Calculated properties

DFT-r2SCAN run on Zr at the Rh(111)/β-Si₃N₄(0001) coincidence interface, solute on an Rh site, 0.3 Å from the interface, 1.56 nm²/solute, 25:3 matched surface cells, rotated 30°, Si₃N₄ strained by 2%/2% (remark: not checked against measurements; an idealized interface, with no sites tried inside the Si3N4) finished: ΔE_seg (bulk Rh substitutional reference, negative = exothermic segregation) = -0.79 eV
DFT-PBEsol run on adsorbate-free Rh(111), band of the antisymmetric Hf-Cl stretch of Cl bonded to Hf and Rh (one mode per cell) at the reacting site after the step HfCl4 → HfCl3* + Cl*, A_cell = 1.0 nm² (remark: the product may have lower forms) finished: average length of the bonds undergoing the stretching vibration = 2.393 Å
PBEsol ΔSCF on r2SCAN+rVV10 geometries run on W(110) slab with a p(2×1) array of O adatoms in threefold-coordinated hollows (½ monolayer), O atom (in ClMoO2; bonded to Mo, and to W of the surface) of reacted MoO2Cl2 (split into ClMoO2 (on W) and Cl (on W)), coverage 0.88 × 10¹⁴ cm⁻² (remark: not checked against measurements; other products may be lower) finished: O 1s binding energy shift relative to O bonded to Mo in gas-phase MoO₂Cl₂ (work function of the adsorbate-free surface added) = -2.70 eV
rev-vdW-DF2 run on reaction CH₃NC(CH₃)NCH* + O* → CH₃NC(CH₃)NC* + OH* on the Co(0001) surface finished: r(C···H) of the scissile bond in the transition structure = 1.40 Å, TS H···O distance (bond formation) = 1.29 Å, magnitude of the TS imaginary frequency with the slab atoms held fixed = 1541 cm-1, total net Bader charge of the adsorbed species in the TS geometry = -1.41 e, zero-point energy correction to the forward activation energy = -0.16 eV
HSE06 ΔSCF on r2SCAN+rVV10 geometries run on bare w-ZnO(10-10), I atom (in H2ISi; bonded to Si, and to Zn of the surface) of reacted SiH2I2 (split into H2ISi (on O and Zn) and I (on Zn)), coverage 0.75 × 10¹⁴ cm⁻² (remark: not checked against measurements; other products may be lower) finished: I 3d5/2 BE shift (reference: I attached to Si in SiH₂I₂ vapor) = -0.78 eV
ωB97X-D3(BJ) run on gas-phase protolysis YCp3 + HI → YCp2I + CpH finished: d(Y-C) for the reacting bond of reactant 1 = 2.64 Å, Mayer bond order of the reacting Y-C bond in the first reactant = 1.49, Hirshfeld charge q_Y in reactant 1 = 0.56 e, r(H-I) for the reacting bond of reactant 2 = 1.61 Å, Mayer bond index for the H-I bond that reacts in the second reactant = 0.99
DFT-HSE06 run on bilayer of a-SiO₂ on top of a-InGaZnO₄, added Cl atom (bonded to 1 Zn at 2.38 Å, 1 Ga at 2.39 Å and 1 In at 2.49 Å; 3.3 Å into the amorphous InGaZnO4 from the interface) at an O vacancy with added Cl (charge +1; 3.3 Å into the amorphous InGaZnO4 from the interface) in a stack (remark: one small model of the interface; includes a wider rearrangement of the stack) finished: q_IAO(Cl) in the ground state = -0.26 e
r2SCAN+rVV10//rev-vdW-DF2 run on elementary step CH₂CH(CH)O* + * → CH₂CHO* + CH* on Pt(111) (remark: the same calculation in rev-vdW-DF2 missed its lab check) finished: activation energy from the adsorbed reactant = 0.53 eV
RPBE//rev-vdW-DF2 run on CH on the (211) surface of iridium precovered with 5.5 oxygen atoms per nm², lateral cell area: 1.09 nm² (remark: the same calculation in rev-vdW-DF2 missed its lab check on clean surfaces) finished: formation energy relative to CH₄(g) and H₂(g) = 0.79 eV, change in adsorbate binding energy from the clean surface (positive = weakened, negative = strengthened) = -0.02 eV
DFT-r2SCAN run on amorphous InZnO_x (In/Zn = 1/1), In atom (bonded to 5 O and 1 H; to 6 O without the defect; 1.95 Å from the defect) at an O vacancy with one H 4.6 Å away (charge -1; as H on metal; the missing O was bonded to 3 In and 1 Zn; the metals nearest to the vacant site are In at 1.7 Å, In at 2.3 Å, In at 2.5 Å, In at 2.5 Å and Zn at 3.5 Å) (remark: not checked against measurements; a learned potential made the glass; it may ionize in a larger cell; metals trap two of the electrons, and in HSE06 such forms are almost never as stable as charge +1; without the cell's charged background, about 0.2 eV higher per unit of positive charge; with the core hole its sign may differ) finished: initial-state contribution to the In 1s binding energy shift from the average over In atoms in the defect-free film = -0.19 eV, initial-state In 1s core-level binding energy shift relative to the same atom in the defect-free structure = 0.25 eV
r2SCAN+rVV10 run on a free-standing (001) film of 7 cation layers cut from polar orthorhombic (Pca21) Hf0.5Zr0.5O2, polar axis c, Hf and Zr in alternate planes, bare, faces named by its polarization as cut (remark: not checked against measurements; the film left that phase as it relaxed, and what it became depends on the search) finished: ECN of cation layer 2 from the P+ surface = 6.3, ECN of cation layer 3 from the P+ surface = 6.6
B2GP-PLYP-D3(BJ)//ωB97X-D3(BJ) run on gas-phase dissociative electron attachment e⁻ + Ti(NMe2)3(SMe) → Ti(NMe2)3 + SMe⁻ (remark: not checked against measurements) finished: thermochemical threshold at 0 K = 1.94 eV
transition-state theory on r2SCAN+rVV10 run on α-cristobalite SiO2(101) with 4.9 NH2 per nm², etch step (*O)SiF3 + Cl2(g) → *OCl + SiClF3(g) (Cl2 breaking the last Si-O back bond; once the site has reacted with 2 HF), 1.63 nm² cell (remark: this method missed its lab check on barriers; a lower path may exist; the surface is metastable, as it has a lower form) finished: log10 reaction rate (s⁻¹ per free site, from gas, 1 Torr, 25 °C) = -43.6, log10 reaction rate (s⁻¹ per free site, from gas, 1 Torr, 250 °C) = -24.1, log10 reaction rate (s⁻¹ per free site, from gas, 1 Torr, 600 °C) = -13.6, log₁₀ of the surface reaction rate constant k (s⁻¹) from the adsorbed state at 25 °C = -41.7, log₁₀ of the surface reaction rate constant k (s⁻¹) from the adsorbed state at 250 °C = -18.6, log₁₀ of the surface reaction rate constant k (s⁻¹) from the adsorbed state at 600 °C = -6.3
r2SCAN on HSE06 geometries run on bixbyite In₂O₃, pair made of substitutional gallium on the indium site and substitutional zinc on the indium site (Ga_In–Zn_In), charge 0, spin 1/2, on the In site with 6 O at a mean 2.18 Å and the In site with 6 O at a mean 2.19 Å, about C1 symmetry, nucleus: O with 4 In at 2.13 to 2.27 Å, 2.71 Å from the atom with the most spin (remark: a lower, rearranged state exists) finished: nuclear quadrupole coupling constant of ¹⁷O = -1.16 MHz, Voronoi atomic spin population ρ = 0.080 electrons
ωB97M-V/SMD//B3LYP-D4 run on HO₂⁻-driven oxidation in aqueous medium of the Ge–Si bond in a cluster mimicking SiGe beneath a native oxide film (Ge(OSiH₃)₃-SiH₃), explicit solvation by 3 extra waters, 1 molar etchant, oxidation in more than one elementary step (remark: this method missed its lab check; another path, with a much lower barrier, may be taken instead; ωB97M-V's barriers for Ge and SiGe are far above those from measured etch rates) finished: overall free-energy barrier ΔG‡ (25 °C, largest climb from the reactants or any earlier minimum, even an off-pathway one) = 65.1 kJ/mol, lg(k/s⁻¹) per bond from Eyring theory at 25 °C and c(etchant) = 1 mol/L = 1.4
r2SCAN+rVV10//rev-vdW-DF2 run on dissociation of adsorbed Co(CH₃CH(CH₃)NCHCNCH(CH₃)CH₃) into adsorbed Co and adsorbed CH₃CH(CH₃)NCHCNCH(CH₃)CH₃ on Co/Si-terminated CoSi₂(110) (remark: this method puts whole depositions too far uphill) finished: ΔE of reaction with adsorbates at infinite separation = -0.86 eV
DFT-HSE06 run on gallium on the aluminum site near the interface of a-Al₂O₃ on a-InGaZn₄O₇, 0.0 Å into the amorphous InGaZn4O7 from interface 2, at a site bonded to 4 O, Fermi level at the VBM of amorphous InGaZn4O7, against α-Ga and fcc Al (remark: one site in one model; a hybrid's energy for a metal is a doubtful reference; not checked against measurements) finished: defect formation energy in charge state 0 = 3.01 eV
r2SCAN on r2SCAN+rVV10 geometries run on non-crystalline HfO₂ carrying 6.7 fluorine atoms per nm² of surface, surface Hf atom (bonded to 5 O and F; 4.0 Å below the adsorbate-free surface's top heavy atom) beside reacted SiCl4 (split into Cl3Si (on O) and Cl (on Hf)), coverage 0.84 × 10¹⁴ cm⁻² (remark: one small patch, and a learned potential made the glass; the surface is metastable, as it has a lower form; other products may be lower) finished: atoms-in-molecules (AIM) charge on Hf in the ground state = 2.66 e, net Bader charge of the core-ionized hafnium atom, core-hole charge included = 2.79 e
r2SCAN-D4//ωB97X-D3(BJ) run on gas-phase reaction of CoCl₂ with CH₃OH giving the oxidative-addition product CoH(CH₃O)Cl₂ (remark: the same calculation in ωB97M-V missed its lab check on activation energies) finished: enthalpy of activation at 298 K (doublet pathway, from separated reactants) = 153.1 kJ/mol
LC-ωPBE-D3(BJ)/SMD//B3LYP-D4 run on Ge-Cl cleavage by H₃PO₄(aq) in Ge(OH)₃-Cl, 3 additional explicit H₂O, etchant at 1 mol L⁻¹, associative reaction path (remark: this method missed its lab check) finished: ΔG for forming the first intermediate, an adduct, from the separate reactants at 25 °C = 4.1 kJ/mol
LAK on r2SCAN geometries run on low-density amorphous InGaZnO₄ (5.53 g/cm³), O atom (bonded to 1 Ga and 2 Zn; 3.44 Å from the defect) at two interstitial H from a split H2 (charge 0; as one H on metal and a hydroxyl; the metals nearest to either H are Zn at 1.7 Å, Zn at 1.7 Å, Zn at 2.3 Å, Ga at 2.4 Å and Ga at 2.6 Å) (remark: such values missed their lab check; a learned potential made the glass) finished: NQCC C_Q for ¹⁷O = 5.12 MHz
r2SCAN ΔSCF on r2SCAN+rVV10 geometries run on bare GaN(10-10), surface Ga atom (bonded to 4 N, and to Al of the adsorbate; 1.1 Å below the adsorbate-free surface's top heavy atom) beside reacted AlEt3 (split into C2H5Al (on Ga and N) and 2 × C2H5 (on Ga)), coverage 1.01 per nm² (remark: its lab check passed, but had no case like this; its calibration, in a metal, may not carry over; other products may be lower) finished: EB(Ga 2p3/2) (adsorbate-free surface E_vac = 0, calibrated to one experimental line) = 1121.77 eV
optB88-vdW//rev-vdW-DF2 run on the reaction MoO2Br2* → MoO2Br* + Br* on Mo(110) precovered with 10.7 CO per nm², 1.12 nm² cell (remark: the same calculation in rev-vdW-DF2 missed its lab check on clean surfaces' barriers; the saddle has no imaginary mode on a rigid slab) finished: transition-state destabilization relative to the clean surface, both energies referenced to the gas (positive = less stable) = 4.54 eV
DFT-r2SCAN run on IrSi [Pnma], MnP-type structure, axes b < a < c, in tension along [010], other stresses relaxed finished: volumetric strain at a tensile strain of 15% = 4.1 %
PW6B95-D3(BJ)//ωB97X-D3(BJ) run on the reactant complex of the gas-phase ligand exchange IrH(CO)4 + Zn(C2H5)2 → Ir(C2H5)(CO)4 + ZnH(C2H5), singlet (remark: not checked against measurements) finished: ΔH(298 K) relative to separated reactants = -17.1 kJ/mol
HSE06//r2SCAN+rVV10 run on HF-covered hexagonal La₂O₃(0001) (7.5 HF per nm², starting from the bare surface), A = 1.20 nm² per surface cell (remark: a rebuilt layer, which a real surface needn't reach) finished: shift of the vacuum level from the unmodified surface, relative to the potential deep in the slab = -2.20 eV
PBE0-D3(BJ) on r2SCAN+rVV10 geometries run on Nb₂O₅ with an amorphous structure, reaction Nb-O + CH3OH → Nb-OCH3 + H-O of one molecule with one Nb-O bond, one typical bond, r = 1.83 Å, θ(Nb–O–Nb) = 136°, nearest neighbors of attacked Nb: 5 O, of leaving O: 2 Nb (remark: the same calculation in r2SCAN+rVV10 missed its lab check on reaction energies; a learned potential made the glass; other bonds change too; the search is unsure in glasses with a metal; the attacked bond doesn't fully break; includes a lasting rearrangement of the glass; the search may have missed a lower form) finished: reaction energy ΔE referenced to the isolated molecule and the bare glass, negative if favorable = 0.15 eV
DFT-HSE06 run on zinc-blende GaP [F-43m], V migration by the interstitial mechanism, path: the lowest for long-range travel, charge 0 (remark: not checked against measurements) finished: minimum eigenvalue of ΔPij = Pij(saddle) − ⟨Pij(ground state)⟩, averaged over orientations, P being the elastic dipole tensor (positive for expansion) = 1.8 eV, intermediate principal value of the saddle-point elastic dipole tensor relative to the orientation-averaged ground state (positive = expansive) = 6.3 eV, highest principal value of the activation elastic dipole tensor (saddle point minus orientation-averaged ground state, positive for expansion) = 6.3 eV
TASK run on C dangling bond (backed by three Si, a C adatom over a second-layer C) with added NH2 near the interface of SiO2 on the polar faces of 4H-SiC, 0.4 Å into a-SiO₂ from interface 1, SiO₂/4H-SiC(0001) (Si face) (remark: one site in one model; a lower structure may be missing; the passivant also bonds to other atoms; the defect moves or rebonds away from this site; the same calculation in HSE06 missed its lab check) finished: +2/+1 trap level above the valence band edge of 4H-SiC = 0.61 eV
dielectric-dependent range-separated hybrid r2SCAN run on adjacent in-plane (N_Te)2 pair in free-standing monolayer 2H-MoTe₂ (remark: a charge is only barely stable) finished: stable charge state at midgap Fermi level = 0.00 e, highest stable charge state = 1 e, smallest stable q (signed) = -2 e
ωB97M-V/C-PCM//B3LYP-D4 run on SiF₂-NH Si-N bond of the silicon nitride model ring SiF₂NH(SiH₂NH) broken by HF with H₃O⁺ in water, microsolvated by 3 additional H2O, c(preassociated etchant) = 1 mol/L, associative path (remark: this method missed its lab check; the change with temperature is unreliable; rough, as its top isn't a saddle; ωB97M-V's Si-N barriers are far below those from measured etch rates) finished: log10 of the per-bond transition state theory rate in s⁻¹ at 80 °C with 1 M preformed etchant complex = 7.9
transition-state theory with Eckart tunneling on PBE0-D3(BJ)//ωB97X-D3(BJ) run on reaction of BCl₂I with HI to form BClI₂ and HCl in the gas phase (remark: the same calculation in ωB97M-V missed its lab check on rates) finished: log10(k∞/cm³ molecule⁻¹ s⁻¹) at 100 °C = -24.8, log10(k∞/cm³ molecule⁻¹ s⁻¹) at 200 °C = -22.4, log10(k∞/cm³ molecule⁻¹ s⁻¹) at 300 °C = -20.7, log10(k∞/cm³ molecule⁻¹ s⁻¹) at 400 °C = -19.5